## monoclinic Sc₂AlN (No. 15)
r²SCAN results
shortest Sc–N bond length: 2.19 Å
NN Al–Al separation: 2.87 Å

## triclinic K₃NS₂O₆·H₂O (No. 2)
r²SCAN results
stiffness coefficient c11: 60.5 GPa
stiffness coefficient c12: 16.3 GPa
stiffness coefficient c13: 18.6 GPa
stiffness coefficient c22: 48.4 GPa
stiffness coefficient c23: 22.1 GPa
stiffness coefficient c33: 37.7 GPa